rVV10 gives MnCaCl4 [P2/m, monoclinic] a bulk modulus B of 22 GPa.